## orthorhombic Hg6STe5 (space group C222)
DFT-r2SCAN results
remark: without LO-TO splitting
top zone-centre optical mode: 223 cm^-1

## ScGe2 (space group Cmcm), -1% biaxial strain in the (001) plane
DFT-r2SCAN results
minimum optical phonon frequency ω_min at the Γ point (imaginary modes negative): 87.95 cm^-1

## NbRhPtPd (space group I-4m2)
WC results
calculated energy band gap: 0.00 eV

## tetragonal Na5PS (space group P4/mmm)
PET-OMat-S (machine-learned potential) results
volume per atom: 22.4 Å³/atom